Calculated properties

At the PBEsol+DMFT level, Co2Fe5Pd (space group I-4m2) ((001) biaxial strain, ε = +1.5%) shows a maximum long-time d-shell magnetic moment in the paramagnetic phase of 2.336 μ_B and a largest instantaneous d-electron local moment of 2.638 μ_B.
At the PBEsol+DMFT level, AsCoCu (space group F-43m) shows a maximum long-time d-shell magnetic moment in the paramagnetic phase of 0.372 μ_B, a largest instantaneous d-electron local moment of 1.465 μ_B and a quasiparticle mass enhancement of 1.537.
At the PBEsol+DMFT level, FeRhSn2Sr2 (space group P-4m2) (remark: not the ground state) shows a maximum long-time d-shell magnetic moment in the paramagnetic phase of 1.786 μ_B, a largest instantaneous d-electron local moment of 2.311 μ_B and a quasiparticle mass enhancement of 2.455.
At the PBEsol+DMFT level, TaPd (space group P4/nmm) shows a maximum long-time d-shell magnetic moment in the paramagnetic phase of 0.000 μ_B, a largest instantaneous d-electron local moment of 0.820 μ_B and a quasiparticle mass enhancement of 1.008.
According to PBEsol+DMFT, RuCo3CuAl3 (space group P4mm) has a maximum long-time d-shell magnetic moment in the paramagnetic phase of 1.231 μ_B, a largest instantaneous d-electron local moment of 1.717 μ_B and a quasiparticle mass enhancement of 3.115.
According to PBEsol+DMFT, AuFeSb4 (space group P2/m) ((001) biaxial strain, ε = -3%) has a maximum long-time d-shell magnetic moment in the paramagnetic phase of 0.322 μ_B, a largest instantaneous d-electron local moment of 1.640 μ_B and a quasiparticle mass enhancement of 1.265.
At the PBEsol+DMFT level, C2GaOTi4 (space group P-6m2) shows a maximum long-time d-shell magnetic moment in the paramagnetic phase of 0.085 μ_B, a largest instantaneous d-electron local moment of 1.556 μ_B and a quasiparticle mass enhancement of 1.146.
At the PBEsol+DMFT level, BaFeCoP2O8 (space group R3) shows a maximum long-time d-shell magnetic moment in the paramagnetic phase of 3.828 μ_B and a largest instantaneous d-electron local moment of 3.850 μ_B.
At the PBEsol+DMFT level, fct iron platinum (under 2 GPa) shows a maximum long-time d-shell magnetic moment in the paramagnetic phase of 2.510 μ_B and a largest instantaneous d-electron local moment of 2.769 μ_B.
According to PBEsol+DMFT, In4MnRh2 (space group P4/mmm) has a maximum long-time d-shell magnetic moment in the paramagnetic phase of 3.328 μ_B and a largest instantaneous d-electron local moment of 3.511 μ_B.
According to PBEsol+DMFT, Al4CoNiPt2 (space group P4mm) has a maximum long-time d-shell magnetic moment in the paramagnetic phase of 0.203 μ_B, a largest instantaneous d-electron local moment of 1.323 μ_B and a quasiparticle mass enhancement of 1.159.
According to PBEsol+DMFT, Mg2TiPN4 (space group Fmm2) has a maximum long-time d-shell magnetic moment in the paramagnetic phase of 0.906 μ_B and a largest instantaneous d-electron local moment of 1.450 μ_B.
At the PBEsol+DMFT level, Fe7Pd (space group Pmmm) shows a maximum long-time d-shell magnetic moment in the paramagnetic phase of 2.362 μ_B and a largest instantaneous d-electron local moment of 2.642 μ_B.
At the PBEsol+DMFT level, Fe2Ni3Pt5 (space group C2/m) (+1% uniaxial strain parallel to [010]) shows a maximum long-time d-shell magnetic moment in the paramagnetic phase of 2.658 μ_B and a largest instantaneous d-electron local moment of 2.858 μ_B.
At the PBEsol+DMFT level, CrFe4Rh (space group F-43m) ((001) biaxial strain, ε = +1.5%) shows a maximum long-time d-shell magnetic moment in the paramagnetic phase of 1.671 μ_B, a largest instantaneous d-electron local moment of 2.759 μ_B and a quasiparticle mass enhancement of 3.005.
At the PBEsol+DMFT level, C8HfMo2TaZr4 (space group C2/m) ((001) biaxial strain, ε = -1%) shows a maximum long-time d-shell magnetic moment in the paramagnetic phase of 0.122 μ_B, a largest instantaneous d-electron local moment of 1.739 μ_B and a quasiparticle mass enhancement of 1.060.
According to PBEsol+DMFT, Co2Rh3 (space group Cmmm) has a maximum long-time d-shell magnetic moment in the paramagnetic phase of 0.885 μ_B, a largest instantaneous d-electron local moment of 1.691 μ_B and a quasiparticle mass enhancement of 1.885.
According to PBEsol+DMFT, NiPtTe10 (space group C2/m) (-1% biaxial strain in the (001) plane) has a maximum long-time d-shell magnetic moment in the paramagnetic phase of 0.102 μ_B, a largest instantaneous d-electron local moment of 1.017 μ_B and a quasiparticle mass enhancement of 1.065.
According to PBEsol+DMFT, InMn2Rh3 (space group P4/mmm) has a maximum long-time d-shell magnetic moment in the paramagnetic phase of 3.923 μ_B and a largest instantaneous d-electron local moment of 4.034 μ_B.
According to PBEsol+DMFT, FeNi3 (space group P4/mmm) (fixed FePt3 cell) has a maximum long-time d-shell magnetic moment in the paramagnetic phase of 2.879 μ_B and a largest instantaneous d-electron local moment of 2.985 μ_B.
According to PBEsol+DMFT, CoNi (space group C2/m) has a maximum long-time d-shell magnetic moment in the paramagnetic phase of 0.959 μ_B, a largest instantaneous d-electron local moment of 1.661 μ_B and a quasiparticle mass enhancement of 2.352.
According to PBEsol+DMFT, Ag2Ni2O6Te (space group C2/m) has a maximum long-time d-shell magnetic moment in the paramagnetic phase of 1.863 μ_B and a largest instantaneous d-electron local moment of 1.904 μ_B.
At the PBEsol+DMFT level, BaHS2V (space group P4/mmm) shows a maximum long-time d-shell magnetic moment in the paramagnetic phase of 1.920 μ_B, a largest instantaneous d-electron local moment of 2.408 μ_B and a quasiparticle mass enhancement of 3.710.
According to PBEsol+DMFT, Nb2TiMo (space group P4/mmm) (on the lattice of Nb2WMo) has a maximum long-time d-shell magnetic moment in the paramagnetic phase of 0.243 μ_B, a largest instantaneous d-electron local moment of 1.748 μ_B and a quasiparticle mass enhancement of 1.156.
According to PBEsol+DMFT, CoCuSrZn (space group R3m) has a maximum long-time d-shell magnetic moment in the paramagnetic phase of 0.588 μ_B, a largest instantaneous d-electron local moment of 1.414 μ_B and a quasiparticle mass enhancement of 1.761.
According to PBEsol+DMFT, MnCo2In (space group Fm-3m) (on the lattice of MnCo2Al) has a maximum long-time d-shell magnetic moment in the paramagnetic phase of 3.209 μ_B and a largest instantaneous d-electron local moment of 3.432 μ_B.
According to PBEsol+DMFT, Al3NiPtZnZr3 (space group P-6) has a maximum long-time d-shell magnetic moment in the paramagnetic phase of 0.018 μ_B, a largest instantaneous d-electron local moment of 1.007 μ_B and a quasiparticle mass enhancement of 1.016.
At the PBEsol+DMFT level, HfLiRh4Zn2 (space group P4/mmm) shows a maximum long-time d-shell magnetic moment in the paramagnetic phase of 0.045 μ_B, a largest instantaneous d-electron local moment of 1.116 μ_B and a quasiparticle mass enhancement of 1.103.
At the PBEsol+DMFT level, CoRh8 (space group I4/mmm) shows a maximum long-time d-shell magnetic moment in the paramagnetic phase of 0.706 μ_B, a largest instantaneous d-electron local moment of 1.683 μ_B and a quasiparticle mass enhancement of 1.369.
According to PBEsol+DMFT, Mo2NiRuSi2 (space group P-4m2) has a maximum long-time d-shell magnetic moment in the paramagnetic phase of 0.290 μ_B, a largest instantaneous d-electron local moment of 1.804 μ_B and a quasiparticle mass enhancement of 1.203.
At the PBEsol+DMFT level, B6Mn2Y (space group Immm) shows a maximum long-time d-shell magnetic moment in the paramagnetic phase of 0.677 μ_B, a largest instantaneous d-electron local moment of 1.998 μ_B and a quasiparticle mass enhancement of 1.831.
At the PBEsol+DMFT level, SnV (space group P6/mmm) shows a maximum long-time d-shell magnetic moment in the paramagnetic phase of 0.483 μ_B, a largest instantaneous d-electron local moment of 1.978 μ_B and a quasiparticle mass enhancement of 1.552.